Computed values

| Crystal | Method | Result |
|---|---|---|
| sample 4 of the junction between Si0.5Ge0.5 and amorphous Ti0.33(Si,Ge)0.67 with Sb in place of Ge (atomic layer 3, site 4, first coordination shell: 1 Ti, 1 Ge, 3 Si) | r2SCAN (our DFT code, on VASP's structure) | segregation energy relative to the bulk -0.36 eV; Φ_Bn shift -0.207 eV |
| substitutional Ga on Ge site 7 (3 Ti, 2 Ge and 1 Si neighbors) in plane 1 of the amorphous Ti0.50(Si,Ge)0.50/Si0.5Ge0.5 contact (wide sample 3) | HSE06 + SOC | segregation energy relative to the bulk -0.84 eV; Φ_Bn shift 0.056 eV |
| wide sample 5 of the Si/amorphous Ti0.50Si0.50 junction with Si replaced by P at site 19 of the film (coordination shell of 7 Ti and 2 Si) | r2SCAN (our DFT code, unrelaxed, k points: 3) | segregation energy relative to the bulk -0.75 eV; Φ_Bn shift 0.003 eV |
| Si0.5Ge0.5 contacted by amorphous Ti0.33(Si,Ge)0.67 (sample 3) with P in place of Ge at site 3 of plane 2 (neighboring atoms: 1 Ge, 3 Si) | r2SCAN (VASP, unrelaxed, k points: 4) | segregation energy relative to the bulk -0.71 eV; Φ_Bn shift -0.610 eV |
| silicon contacted by amorphous Ti0.50Si0.50 (sample 7) with B in place of Si at site 3 of plane 3 (4 neighboring Si atoms) | r2SCAN (our DFT code, unrelaxed, k points: 4) | segregation energy relative to the bulk -0.4 eV; Φ_Bn shift 0.391 eV |
| Ga-for-Si substitution in layer 1 of a-Ti0.50Si0.50/Si interface sample 15 (site 3, NN: 2 Ti + 3 Si) | r2SCAN (our DFT code, on VASP's structure, k points: 4) | segregation energy relative to the bulk -0.97 eV; Φ_Bn shift 0.085 eV |
| B_Si in the film at the a-Ti0.50(Si,Ge)0.50/Si0.5Ge0.5 interface (sample 4, site 4, neighbors: 3 Ti, 2 Ge, 2 Si) | HSE06 + SOC | segregation energy relative to the bulk -0.66 eV; Φ_Bn shift -0.081 eV |
| silicon contacted by amorphous Ti0.50Si0.50 (sample 11) with In in place of Si at site 1 of plane 3 (4 neighboring Si atoms) | r2SCAN (VASP, unrelaxed, k points: 4, spin orbit: False) | segregation energy relative to the bulk -0.58 eV; Φ_Bn shift 0.219 eV |
| silicon contacted by amorphous Ni0.50Si0.50 (sample 4) with Se in place of Si at site 2 of plane 2 (4 neighboring Si atoms) | r2SCAN (VASP, unrelaxed, k points: 4) | segregation energy relative to the bulk -1.30 eV; Φ_Bn shift -0.755 eV |
| wide sample 9 of the Si/amorphous Ti0.50Si0.50 junction with Si replaced by S at site 8 of the film (coordination shell of 5 Ti and 3 Si) | HSE06 + SOC | segregation energy relative to the bulk -2.26 eV; Φ_Bn shift -0.004 eV |
| S_Si at the a-Ti0.50(Si,Ge)0.50/Si0.5Ge0.5 interface (wide sample 3, layer 4, site 3, nearest neighbors: 2 Ge, 2 Si) | HSE06 (VASP, unrelaxed) | segregation energy relative to the bulk -1.03 eV; Φ_Bn shift -0.584 eV |
| Si0.5Ge0.5 contacted by amorphous Ti0.50(Si,Ge)0.50 (sample 10) with In in place of Ge at site 3 of plane 3 (neighboring atoms: 2 Ge, 2 Si) | HSE06 + SOC | segregation energy relative to the bulk -0.67 eV; Φ_Bn shift 0.300 eV |
| wide sample 5 of the Si/amorphous Ti0.50Si0.50 junction with Si replaced by As at site 11 of the film (coordination shell of 4 Ti and 3 Si) | HSE06 (our DFT code, unrelaxed) | segregation energy relative to the bulk -0.38 eV; Φ_Bn shift -0.015 eV |
| selenium replacing silicon at site 1 (surrounded by 3 Ge and 1 Si) in atomic layer 3 of sample 4 of an amorphous Ti0.33(Si,Ge)0.67 contact on Si0.5Ge0.5 | HSE06 + SOC | segregation energy relative to the bulk -1.41 eV; Φ_Bn shift -0.649 eV |
| Sn-for-Si substitution in layer 1 of a-Ti0.62Si0.38/Si interface sample 2 (site 1, NN: 2 Ti + 5 Si) | HSE06 (VASP, unrelaxed, k points: 2, spin orbit: False) | segregation energy relative to the bulk 0.34 eV; Φ_Bn shift -0.025 eV |
| Al_Si at the a-Ti0.50(Si,Ge)0.50/Si0.5Ge0.5 interface (wide sample 3, layer 3, site 1, nearest neighbors: 1 Ge, 3 Si) | r2SCAN (VASP, unrelaxed) | segregation energy relative to the bulk -0.14 eV; Φ_Bn shift 0.199 eV |
| silicon contacted by amorphous Ti0.50Si0.50 (sample 14) with Al in place of Si at site 1 of plane 4 (4 neighboring Si atoms) | r2SCAN (VASP, relaxed, k points: 4) | segregation energy relative to the bulk -0.85 eV; Φ_Bn shift 0.517 eV; added volume ΔV from the dopant -2.53 Å³ |
| atom of arsenic inserted among 3 Ti, 2 Ge and 2 Si neighbours in a void of the amorphous Ti0.50(Si,Ge)0.50 contact film on Si0.5Ge0.5 (sample no. 17, site no. 3) | r2SCAN (VASP, relaxed, k points: 4) | segregation energy relative to the bulk -0.73 eV; Φ_Bn shift 0.120 eV; added volume ΔV from the dopant 14.0 Å³ |